DFT results

With PBEsol, we obtain for Si: the Si(001) surface with 2 As and 4 H added, structure 6dc2af an energy from the start of 0.78 eV.